Calculated properties

Crystal; Space group; Case; Theory; Remark; Result
Nb3SeS3; P63/m; -; r2SCAN+rVV10; -; "elongation of the Wulff shape 1.31; ECS flatness 1; percentage area of the main crystallographic form in the equilibrium habit 53 %; weighted surface energy γ̄ (Wulff shape) 0.95 J/m2; energy of formation of a 5 nm nanocrystal -1.051 eV atom⁻¹; sphericity of the equilibrium crystal shape 0.94"
Hf3Nb2Al3; P63/mcm; -; DFT-PBEsol; -; bulk modulus B0 134 GPa
TiCoSi; Pnma; -; DFT-r2SCAN; -; "spin polarization P of the electric current (P < 0 for minority spin) -12 %; lowest plasma frequency ωp along any direction 1.58 eV; largest principal plasma frequency 1.68 eV; ρλ product 33.4 10⁻¹⁶ Ω m²; (ρλ)_min (best transport axis) 31.6 10⁻¹⁶ Ω m²; resistivity scaling figure of merit ρ0 × λ (worst axis) 37.2 10⁻¹⁶ Ω m²"
ordered Cd0.2Zn0.8Se; R3m; (11-20) surface plane; r2SCAN+rVV10; -; IP 5.95 eV
LiCu2Sn; P63/mmc; (11-20) surface plane; DFT-r2SCAN; on (11−20), nearest to Cu and Li; "kinetic barrier to dissociation of surface-bound CO2 with the r2SCAN meta-GGA 0.98 eV; r²SCAN barrier height Eb for dissociative chemisorption of gaseous CO2 0.253 eV; dissociative chemisorption energy of CO2 with fragments on neighbouring sites at the r²SCAN level -0.51 eV; ETS for CO2 dissociation in r2SCAN 0.25 eV"
Sr2La2O5; Cmcm; -; DFT-HSE06; -; calculated Eg (direct) 4.58 eV
ordered Hf0.5Ti2.5C2; C2/m; (100) surface plane; the study of a molecule's splitting in DFT (r2SCAN, on a path from the gas that only a learned potential relaxed); on (100); r²SCAN barrier height Eb for dissociative chemisorption of gaseous H2O 0.00 eV
Gd5Y3O12; I212121; -; DFT-r2SCAN; -; V/N 15.4 Å^3/atom